Computed values

## Zr2PtC [Cmcm]
DFT (PBEsol) results
total magnetic moment per atom: 0.00 Bohr magnetons per atom

## Ru3BiSb5 [Pc]
r²SCAN+rVV10 results
total magnetic moment per atom: 0.00 Bohr magnetons per atom

## AuGaAl [F-43m]
DFT (r2SCAN) results
total magnetic moment per atom: 0.00 Bohr magnetons per atom

## PbY4Te3 [I4/mmm]
r²SCAN+rVV10 results
total magnetic moment per atom: 0.00 Bohr magnetons per atom

## ScPdAs [F-43m]
DFT (r2SCAN) results
total magnetic moment per atom: 0.00 Bohr magnetons per atom

## NaBiTeS [F-43m]
r²SCAN+rVV10 results
total magnetic moment per atom: 0.00 Bohr magnetons per atom

## LiMnPt2 [I4/mmm]
DFT (r2SCAN) results
total magnetic moment per atom: 0.00 Bohr magnetons per atom

## Ir2SnB [P-62m]
DFT (r2SCAN) results
total magnetic moment per atom: 0.00 Bohr magnetons per atom

## Ta22TlGa5SnC16 [R3m]
DFT (r2SCAN) results
total magnetic moment per atom: 0.00 Bohr magnetons per atom

## Pt9Al [P-1]
DFT (r2SCAN) results
total magnetic moment per atom: 0.00 Bohr magnetons per atom

## chalcopyrite zinc germanium arsenide
hybrid DFT (HSE06) results
total magnetic moment per atom: 0.00 Bohr magnetons per atom

## zinc hexafluorogermanate [R-3]
r²SCAN+rVV10 results
total magnetic moment per atom: 0.00 Bohr magnetons per atom

## MgGaAlON2 [Cmc21]
DFT (r2SCAN) results
total magnetic moment per atom: 0.00 Bohr magnetons per atom

## PbBi2O6 [P-31m]
DFT (r2SCAN) results
total magnetic moment per atom: 0.00 Bohr magnetons per atom

## Li12Cu10Te11 [C2]
r²SCAN+rVV10 results
total magnetic moment per atom: 0.00 Bohr magnetons per atom

## BaHfSe3 [Pnma]
DFT (r2SCAN) results
total magnetic moment per atom: 0.00 Bohr magnetons per atom

## K3SbTe3 [R3m]
HSE06+D3 results
total magnetic moment per atom: 0.00 Bohr magnetons per atom

## nickel(II) iodate [P21]
r²SCAN+U results
total magnetic moment per atom: 0.00 Bohr magnetons per atom

## Zr3Si2AsS3 [Pmmn]
DFT (r2SCAN) results
total magnetic moment per atom: 0.00 Bohr magnetons per atom

## Fe3Sn7 [Im-3m]
DFT (r2SCAN) results
total magnetic moment per atom: 0.00 Bohr magnetons per atom

## Sc8C3O5 [P4132]
DFT (r2SCAN) results
total magnetic moment per atom: 0.00 Bohr magnetons per atom

## Ac16Ga8AsN23 [P2]
r²SCAN+rVV10 results
total magnetic moment per atom: 0.00 Bohr magnetons per atom

## Li4MgAs2 [R-3m]
HSE06+D3 results
total magnetic moment per atom: 0.00 Bohr magnetons per atom

## TaNbSn [P4/nmm]
DFT (r2SCAN) results
total magnetic moment per atom: 0.00 Bohr magnetons per atom